DFT results

AgZnF6 (P-31c, trigonal) / r2SCAN shifted to the HSE06 gap / refractive index extrapolated to infinite wavelength: 2.47 / high-frequency dielectric constant: 6.10 / index of refraction n for 589 nm light: 2.77 / Δn(λ → ∞): 0.233 / birefringence value (Δn) at λ = 589 nm: 1.299 / energy at which direct absorption first reaches 1 per micrometre: 1.67 eV
KHgAsCl6 (P312, trigonal) / r2SCAN+rVV10 shifted to the HSE06 gap / refractive index extrapolated to infinite wavelength: 1.96 / high-frequency dielectric constant: 3.84 / index of refraction n for 589 nm light: 2.03 / Δn(λ → ∞): 0.035 / birefringence value (Δn) at λ = 589 nm: 0.042 / Abbe number (ν_d): 18